Calculated properties

bare Mo(110), reaction [C4H9S]* + Mo(PhEt)2 → [C4H9S]Mo(PhEt)* + PhEt (Mo(PhEt)2 = bis(ethylbenzene)molybdenum) at a full inhibitor layer of butanethiol (bound by BuSH → C4H9S* + ½ H2; 5.9 per nm²), less one molecule per cell,, 1.54 nm² cell, gas at 10 Pa; transition-state theory on rev-vdW-DF2//r²SCAN+rVV10 (remark: not checked against measurements; from a constrained structure, not a true saddle; its electronic state is in doubt; with estimated vibrations); log10 of the surface reaction rate constant relative to the adsorbed state, k in s⁻¹, T = 250 °C -39.6
CH3O(ads) on Cu(111), 0.9 nm² surface supercell; rev-vdW-DF2 (remark: a forced packing, past saturation); eΦ at an adsorbate coverage of 12.2 per nm² 4.57 eV; adsorbate Bader charge, averaged over the adlayer, at 12.2 adsorbates/nm² -0.55 e
the reaction CHNH* → CH* + NH* on Ru(10-15); harmonic transition-state theory on RPBE//rev-vdW-DF2; log10 k_fwd (s⁻¹) at 200 °C 4.7; log10 k_fwd (s⁻¹) at 300 °C 6.2; log10 k_fwd (s⁻¹) at 400 °C 7.3; base-10 logarithm of the per-site reverse rate constant in s⁻¹ at 300 °C and unit coverages 0.3
benzotriazole adsorbed on hydroxylated anatase TiO2(001), with 4.7 terminal OH per nm², adsorbed without dissociation, 0.78/nm²; ωB97M-V//r²SCAN+rVV10 (remark: not checked against measurements; the real surface's reconstruction is left out); adsorption energy E_ads (negative = exothermic) -1.17 eV
Li–Ge pair (neutral atoms, isolated), lowest state found, E(AB) − E(A) − E(B); scalar-relativistic CCSD(T) (remark: not checked against measurements); energy relative to the separated atoms at R = 0.7 Å 79.12 eV; energy relative to the separated atoms at R = 0.8 Å 48.76 eV; energy relative to the separated atoms at R = 0.9 Å 31.32 eV; energy relative to the separated atoms at R = 1 Å 20.91 eV; energy relative to the separated atoms at R = 1.1 Å 14.37 eV; energy relative to the separated atoms at R = 1.2 Å 10.04 eV
amorphous ternary oxide containing indium and zinc in a mole ratio of 1 to 1, O atom (bonded to 1 In and 3 Zn; 3.60 Å from the defect) at interstitial H (charge -1; as H on metal; nearest metals Zn at 1.6 Å, In at 2.1 Å, In at 2.3 Å, Zn at 2.6 Å and Zn at 3.1 Å); HSE06 on r²SCAN geometries (remark: such values missed their lab check; a learned potential made the glass; usually not the lowest form at this charge; includes a lasting rearrangement of the glass); oxygen-17 quadrupolar coupling C_Q -2.69 MHz
MeCHO adsorbed on bare TiN(100), adsorbed without dissociation, 0.86/nm²; r²SCAN+rVV10 in VASP (remark: this method missed its lab check); adsorption energy E_ads (negative = exothermic) -1.46 eV
hydroxylated α-cristobalite SiO2(101) (single silanols, 4.9 OH/nm²), band of the antisymmetric Si-Cl stretch of Cl bonded to Si (mixed with the skeletal bend at Si bonded to C, two Cl and O; one mode per cell) at the reacting site after the step O-H* + Si(nPr)Cl3 → O-Si(nPr)Cl2* + HCl, 1.6 nm² supercell; rev-vdW-DF2 (remark: such values missed their lab check in r2SCAN+rVV10; the product may have lower forms); harmonic vibrational wavenumber ν̃ 558 cm⁻¹
bare (110) face of GaAs, surface Ga atom (bonded to 3 As, and to C of the adsorbate; 0.1 Å below the adsorbate-free surface's top heavy atom) beside reacted GaMe3 (split into C2H6Ga (on As) and CH3 (on Ga)), at a coverage of 0.74/nm²; r²SCAN ΔSCF on r²SCAN+rVV10 geometries (remark: its lab check passed, but had no case like this; its calibration, in a metal, may not carry over; other products may be lower); EB(Ga 2p3/2) (adsorbate-free surface E_vac = 0, calibrated to one experimental line) 1121.42 eV
clean (110) facet of W, reaction Mo(cht)(CO)3 → C10H7MoO3* + H* (by C-H scission; Mo(cht)(CO)3 = tricarbonyl(cycloheptatriene)molybdenum) at a full inhibitor layer of trimethoxy(propyl)silane (bound by Si(nPr)(OMe)3 → SiC5H13O2* + CH2O* + ½ H2; 2.0 per nm²), less one molecule per cell,, 1.48 nm² surface unit cell, gas-phase pressure of 10 Pa; transition-state theory on rev-vdW-DF2//r²SCAN+rVV10 (remark: not checked against measurements; the reference layer relaxed to a lower form; with estimated vibrations); Arrhenius activation energy for reaction from the adsorbed state (250 °C) 1.28 eV; log10 of the surface reaction rate constant relative to the adsorbed state, k in s⁻¹, T = 250 °C 0.8; common logarithm of the rate coefficient for the reverse process (per second) at 250 °C 5.7; log10 of the reaction probability at 250 °C 0.0
W native oxide, modeled as a-WO3 with 4.1 OH/nm², reaction [C2H5O]* + MoO2Cl2 → Cl* + [C2H5O]MoO2Cl at a full inhibitor layer of ethanol (bound by EtOH + OH* → C2H5O* + H2O; 3.4 per nm²), less one molecule per cell,, 1.46 nm² surface unit cell, gas-phase pressure of 10 Pa; transition-state theory on rev-vdW-DF2//r²SCAN+rVV10 (remark: not checked against measurements; from a constrained structure, not a true saddle; one patch of a glass that a learned potential made; the true top may be higher; with estimated vibrations); log10 of the surface reaction rate constant relative to the adsorbed state, k in s⁻¹, T = 400 °C 4.9
gaseous InMe2(OH), name: hydroxodimethylindium; PBE0-D3(BJ)//ωB97X-D3(BJ) (remark: not checked against measurements); vertical ionization energy 9.38 eV; first adiabatic ionization energy 8.52 eV; electron affinity E(optimized neutral) − E(optimized anion) 0.42 eV; anion vertical electron detachment energy (VEDE) 1.21 eV
elementary step Al(C2H5)2* + RuCl2(CO)3* → Al(C2H5)2Cl* + RuCl(CO)3* on Al-terminated RuAl(100); r²SCAN+rVV10//rev-vdW-DF2 (remark: the same calculation in rev-vdW-DF2 missed its lab check; close to its periodic image, so may depend on the cell's size; no saddle, as the path falls straight to the products); top of the proposed energy profile, referenced to the individually adsorbed reactants 0.53 eV
aqueous cleavage of the Si-O bond of Si(SiH3)3-OH (a cluster model of silicon) by HF with H3O⁺, 3 additional explicit water molecules, 1 M preassociated etchant, direct pathway without adduct formation; r²SCAN-D4/SMD//B3LYP-D4 (remark: this method missed its lab check); ΔG‡(25 °C, largest rise from reactants or any earlier minimum) 51.9 kJ/mol; log10 of the per-bond transition state theory rate in s⁻¹ at 25 °C with 1 M preformed etchant complex 3.7
inner-sphere complexation of [Zn(H2O)6]²⁺ with Cl⁻ in water to give [ZnCl(H2O)5]⁺ and H2O; PBE0-D3(BJ)/SMD//B3LYP-D4 with no outer waters (remark: the same calculation in ωB97M-V/SMD missed its lab check; the method's mean absolute error on like measurements is 8.8 log units); common logarithm of the equilibrium binding constant at 25 °C 8.6
O vacancy near the Al2O3-on-Si(001) interface after F addition to the defect, 0.2 Å into the amorphous Al2O3 from interface 1, the upper (001) face of Si against Al2O3; r²SCAN (remark: one site in one model; one charge is only metastable; the same calculation in HSE06 missed its lab check); +1/0 CTL with respect to the VBM of Si 0.80 eV